First-principles data

Ta2GaSi (space group P63/mmc) by optB88-vdW → volume 17.7 Å³/atom
Gd3YCd12 (space group P-6m2) by PET-OMat-S (machine-learned potential) → elastic constant C44 21.59 GPa, Poisson's ratio (Hill average) 0.328, longitudinal speed of sound in a polycrystal 3.140 km/s, transverse speed of sound in a polycrystal 1.590 km/s, elastic Debye temperature 182.8 K
MgSn3N4 (space group I4/mmm) by WC → volume 13.1 Å³/atom
VWIn (space group P3m1) by hybrid DFT (HSE06) → calculated band gap 0.00 eV